Calculated properties

rhombohedral TiMoC₂ (R3m) by DFT (r2SCAN) => plasma frequency 1.29 eV, rms Fermi velocity 3.72 ×10⁵ m/s, resistivity times mean free path 139 ×10⁻¹⁶ Ω m², lowest plasma frequency 0.72 eV, highest plasma frequency 1.49 eV, resistivity times mean free path along best axis 115 ×10⁻¹⁶ Ω m²
Y6PdSb2 (P-62m) by r2SCAN+rVV10 => plasma frequency 2.23 eV, rms Fermi velocity 2.88 ×10⁵ m/s, resistivity times mean free path 31.5 ×10⁻¹⁶ Ω m², lowest plasma frequency 1.35 eV, highest plasma frequency 3.36 eV, resistivity times mean free path along best axis 14.8 ×10⁻¹⁶ Ω m²
rhombohedral Mg₄NiCu₂ (R-3m) by DFT (r2SCAN) => plasma frequency 5.67 eV, rms Fermi velocity 7.12 ×10⁵ m/s, resistivity times mean free path 11.6 ×10⁻¹⁶ Ω m², lowest plasma frequency 4.96 eV, highest plasma frequency 5.99 eV, resistivity times mean free path along best axis 10.7 ×10⁻¹⁶ Ω m²
tetragonal NiCu₄Zn₄ (I4/mmm) by DFT (r2SCAN) => plasma frequency 7.69 eV, rms Fermi velocity 9.06 ×10⁵ m/s, resistivity times mean free path 7.85 ×10⁻¹⁶ Ω m², lowest plasma frequency 7.59 eV, highest plasma frequency 7.89 eV, resistivity times mean free path along best axis 7.84 ×10⁻¹⁶ Ω m²
Zn15Ga (P-6m2) by DFT (r2SCAN) => plasma frequency 7.61 eV, rms Fermi velocity 12.9 ×10⁵ m/s, resistivity times mean free path 11.9 ×10⁻¹⁶ Ω m², lowest plasma frequency 7.08 eV, highest plasma frequency 8.58 eV, resistivity times mean free path along best axis 10.4 ×10⁻¹⁶ Ω m²
orthorhombic AgCrUS₄ (Imma) by DFT (r2SCAN) => plasma frequency 0.33 eV, rms Fermi velocity 1.38 ×10⁵ m/s, resistivity times mean free path 710 ×10⁻¹⁶ Ω m², lowest plasma frequency 0.26 eV, highest plasma frequency 0.43 eV, resistivity times mean free path along best axis 409 ×10⁻¹⁶ Ω m²
tetragonal YIn₂ (I4₁/amd) by DFT (r2SCAN) => plasma frequency 3.27 eV, rms Fermi velocity 4.24 ×10⁵ m/s, resistivity times mean free path 22.1 ×10⁻¹⁶ Ω m², lowest plasma frequency 2.30 eV, highest plasma frequency 3.66 eV, resistivity times mean free path along best axis 17.9 ×10⁻¹⁶ Ω m²
orthorhombic Zr₄Co₃Zn (Pmm2) by DFT (r2SCAN) => plasma frequency 2.10 eV, rms Fermi velocity 2.23 ×10⁵ m/s, resistivity times mean free path 27.0 ×10⁻¹⁶ Ω m², lowest plasma frequency 1.69 eV, highest plasma frequency 2.36 eV, resistivity times mean free path along best axis 22.3 ×10⁻¹⁶ Ω m²
tetragonal Ba₂Rh₂SnSi (P4mm) by r2SCAN+rVV10 => plasma frequency 2.35 eV, rms Fermi velocity 4.00 ×10⁵ m/s, resistivity times mean free path 36.5 ×10⁻¹⁶ Ω m², lowest plasma frequency 1.51 eV, highest plasma frequency 2.68 eV, resistivity times mean free path along best axis 28.7 ×10⁻¹⁶ Ω m²
rhombohedral YCu₉Ag₂ (R-3m) by DFT (r2SCAN) => plasma frequency 4.77 eV, rms Fermi velocity 5.44 ×10⁵ m/s, resistivity times mean free path 13.3 ×10⁻¹⁶ Ω m², lowest plasma frequency 4.22 eV, highest plasma frequency 5.71 eV, resistivity times mean free path along best axis 9.95 ×10⁻¹⁶ Ω m²
Ti10Sn3Bi3 (P-62m) by DFT (r2SCAN) => plasma frequency 1.86 eV, rms Fermi velocity 2.09 ×10⁵ m/s, resistivity times mean free path 32.3 ×10⁻¹⁶ Ω m², lowest plasma frequency 1.41 eV, highest plasma frequency 2.53 eV, resistivity times mean free path along best axis 18.3 ×10⁻¹⁶ Ω m²
rhombohedral Mn₂As₃ (R-3c) by DFT (r2SCAN) => plasma frequency 3.66 eV, rms Fermi velocity 5.11 ×10⁵ m/s, resistivity times mean free path 19.5 ×10⁻¹⁶ Ω m², lowest plasma frequency 3.27 eV, highest plasma frequency 3.84 eV, resistivity times mean free path along best axis 18.0 ×10⁻¹⁶ Ω m²
orthorhombic Ca₂Cu (Pnma) by r2SCAN+rVV10 => plasma frequency 3.43 eV, rms Fermi velocity 4.50 ×10⁵ m/s, resistivity times mean free path 20.2 ×10⁻¹⁶ Ω m², lowest plasma frequency 3.21 eV, highest plasma frequency 3.54 eV, resistivity times mean free path along best axis 18.2 ×10⁻¹⁶ Ω m²
Tb2Ru3Ge5 (Ibam) by DFT (r2SCAN) => plasma frequency 1.45 eV, rms Fermi velocity 3.42 ×10⁵ m/s, resistivity times mean free path 87.0 ×10⁻¹⁶ Ω m², lowest plasma frequency 0.81 eV, highest plasma frequency 1.92 eV, resistivity times mean free path along best axis 54.2 ×10⁻¹⁶ Ω m²
orthorhombic Ba₃SrMg₃ (Cmmm) by DFT (r2SCAN) => plasma frequency 2.16 eV, rms Fermi velocity 3.30 ×10⁵ m/s, resistivity times mean free path 36.9 ×10⁻¹⁶ Ω m², lowest plasma frequency 1.99 eV, highest plasma frequency 2.37 eV, resistivity times mean free path along best axis 31.4 ×10⁻¹⁶ Ω m²
tetragonal Mg₄NiAg (P4/mmm) by DFT (r2SCAN) => plasma frequency 6.59 eV, rms Fermi velocity 8.94 ×10⁵ m/s, resistivity times mean free path 10.6 ×10⁻¹⁶ Ω m², lowest plasma frequency 6.47 eV, highest plasma frequency 6.64 eV, resistivity times mean free path along best axis 10.1 ×10⁻¹⁶ Ω m²